Calculated properties

Calculations on the gas-phase dissociative electron attachment e⁻ + PMe → P⁻ + CH3 with CCSD(T)//ωB97X-D3(BJ) (remark: not checked against measurements) yield an E_th (thermochemical, 0 K) of 1.93 eV.
With r2SCAN+rVV10, we obtain for an undercoordinated Si atom with three O neighbours near the interface in model 2 of SiO₂ on Si(001) (2.6 Å into the amorphous SiO2 from interface 1, total charge 0, reaction: Si-H + NH3 → Si-NH2 + H2) (remark: one path at one site in one model; not checked against measurements) an energy of the initial state with respect to a lone neutral passivated site and a free NH₃ molecule of -0.42 eV, a TS energy vs. isolated neutral passivated site + NH₃(g) of 1.74 eV and a FS energy vs. lone neutral passivated center and NH₃(g) of -0.61 eV.